At the r2SCAN+rVV10 level, tetrakis(dimethylamido)titanium adsorbed on methylated amorphous SiO2 (a model of SiOCH), with 2.8 Si-CH3 and 1.4 OH per nm² (1.45 nm² cell) (remark: one patch of a glass that a learned potential made; the slab may have a lower form) shows a minimum interatomic distance between N of the adsorbed molecule and H of the substrate surface of 1.63 Å, a maximum Ti-N bond strain in the molecule on adsorption of 4 % and a Bader net charge of the adsorbate of 0.10 e. At the r2SCAN with semicore states level, an O atom (bonded to 2 In and 1 Ga at 1.81 to 2.21 Å) in reduced-density amorphous InGaZnO$_4$ (ρ = 4.75 g cm⁻³) (defect-free quenched configuration #1) (remark: such values missed their lab check; a learned potential made the glass; the sign means little, as η is near 1) shows a ¹⁷O quadrupole coupling C_Q (eQV_zz/h) of -5.66 MHz. At the ωB97M-V//r2SCAN+rVV10 level, the reaction Hf* + 4 F* + H(Me2amd)(g) → HfF3(Me2amd)(g) + HF(g) (Me2amd = N,N'-dimethylacetamidinate) at the added Hf atom (originally bonded to 6 F) on HfF4(100) with one added HfF4 unit (1.52 nm² cell) (remark: r2SCAN+rVV10 missed its lab check on which materials etch) shows a net reaction energy per atom removed of 2.31 eV. At the transition-state theory on r2SCAN+rVV10 level, the reaction HfCp2Cl2 → C10H9Cl2Hf* + H* (by C-H scission; HfCp2Cl2 = dichlorobis(cyclopentadienyl)hafnium) at a full inhibitor layer of acetic acid (bound by AcOH → C2H3O2* + ½ H2; 7.6 per nm²), less one molecule per cell, on clean Ru(0001) surface (1.57 nm² periodic slab, gas held at 10 Pa) (remark: not checked against measurements; with estimated vibrations) shows a log10 A (s⁻¹), reaction from the adsorbed state, 250 °C of 12.2 and a decadic logarithm of the rate coefficient in s⁻¹ for reaction out of the adsorbed state at 250 °C of -9.5. According to r2SCAN with a full core hole, an O atom (of a hydroxyl; neighbours Zn at 1.99 Å (which has 4 O), In at 2.17 Å (5 O), In at 2.59 Å (6 O); H at 1.010 Å; 1.01 Å from the defect) at interstitial H (charge +1; as a hydroxyl; nearest metals Zn at 2.4 Å, In at 2.6 Å, In at 2.7 Å, Zn at 2.8 Å and Ga at 2.9 Å) in In-Ga-Zn oxide (amorphous, 2:2:1 metal atomic ratio) (broadening of 1 eV, energy axis shifted so the ZnO peak matches experiment) (remark: such values missed their lab check; a learned potential made the glass) has a leading-edge position of the O K-edge XAS at σ$_{abs}$ = 0.25 Mb of 532.72 eV, an O K-edge absorption centroid position in the 528–548 eV window of 539.44 eV, a location of the 1st of 3 maxima in the O K-edge absorption cross-section of 534.3 eV, an energy position of oxygen K-edge XANES peak 2 of 3 of 539.4 eV and an energy position of peak 3 of 3 in the O K-edge absorption spectrum of 543.8 eV. At the r2SCAN ΔSCF on r2SCAN+rVV10 geometries level, a C atom (in CH3Zn; bonded to 3 H and Zn) of reacted ZnMe2 (split into CH3Zn (on Ru) and CH3 (on Al and Ru)) on bare RuAl(110) (coverage 1.00 per nm²) (remark: not checked against measurements; other products may be lower) shows a core-level C 1s binding-energy shift (relative to C bonded to 3 H and Zn in gaseous ZnMe2, after adding the adsorbate-free surface's work function) of -1.86 eV, an initial-state part of the C 1s shift (relative to C bonded to 3 H and Zn in gaseous ZnMe2, after adding the adsorbate-free surface's work function) of 0.50 eV and a final-state (screening) part of the C 1s shift (relative to C bonded to 3 H and Zn in gaseous ZnMe2, after adding the adsorbate-free surface's work function) of -2.36 eV. According to r2SCAN-D4//ωB97X-D3(BJ), the gas-phase dissociation BMe2(NHMe) → BMe(NHMe) + CH3 (remark: not checked against measurements) has a ΔE$_{diss}$(0 K) of 4.02 eV. According to r2SCAN on r2SCAN+rVV10 geometries, a surface Ir atom (bonded to H and 9 Ir, and to C of the adsorbate; level with the adsorbate-free surface's top heavy atom) beside reacted BMe3 (split into C2H6B (on Ir) and CH3 (on Ir)) on clean Ir(111) surface (adsorbate coverage of 0.98 per nm²) (remark: other products may be lower) has a ground-state partial charge on Ir from Bader analysis of 0.02 e and a net Bader charge of the core-ionized iridium atom, core-hole charge included of -0.14 e. According to rev-vdW-DF2, the band of the bend of GeH bonded to three Si (2 modes per cell) on H/Si$_{0.5}$Ge$_{0.5}$(100)-(2×1) with two H per dimer (one on each atom) (1.2 nm² per periodic cell) (remark: one random arrangement of the alloy) has a harmonic vibrational frequency (intensity-weighted average) of 541 cm⁻¹. According to r2SCAN+rVV10, copper cluster (n = 2) on a bare TiN(100) substrate (without surface reaction) (remark: this method missed its lab check) has an energy of the heaped or upright form less the flat-lying form of 0.48 eV. According to GGA-PBEsol, the band of the bend of SiH bonded to three Si (2 modes per cell) at the reacting site before the step Si-H* + Hf(NEtMe)4 → Si-NEtMe* + HfH(NEtMe)3 on H/Si(100)-(2×1) at 1 ML coverage (one H on each dimerized Si) (1.2 nm² per periodic cell) (remark: not checked against measurements; rough, from few k-points) has an I$_{IR}$ per cell (in-plane, x + y) of 580 km/mol. According to r2SCAN+rVV10, selenium incorporated on the sulfur sublattice in 2H-tungsten disulfide has a Q$_{Bader}$(Se), q = 0 of -0.51 e.